DFT results

Task: estimate the r²SCAN+rVV10 result for C14H12CoN4O2 (C2/c).
Answer: CBM effective mass 12.00 m0

Q: What does r2SCAN give for the barium lead tantalum oxide Ba3PbTa2O9 (No. 164)?
A: The CBM effective mass is 3.80 m0.

Task: estimate the r²SCAN+U result for NiVO4 (Cm).
Answer: CBM effective mass 2.50 m0

Q: What does r²SCAN+rVV10 give for the cesium yttrium telluride CsYTe4 (No. 125)?
A: The CBM effective mass is 0.61 m0.